With SevenNet-l3i5 (machine-learned potential), we obtain for monoclinic W2VC2Si (space group Cm) a lowest optical phonon at the zone centre (negative if imaginary) of 118.7 cm⁻¹.

With r²SCAN, we obtain for tetragonal Ta2Ni4Al3Ga3 (space group I4/mmm) a volume of 13.3 Å³ per atom.

Calculations on cubic NbIrSi (space group F-43m) (constrained to the NbCoSi lattice) with r²SCAN yield a mean distance to the nearest neighbour of 2.423 Å and a mean distance from the Ir site to its 8 nearest neighbours of 2.423 Å.

With AM05, we obtain for Nb2Ni3Co (space group R-3m) (remark: doubtful: it includes the strain energy of another functional's geometry) an energy of formation of -0.20 eV per atom.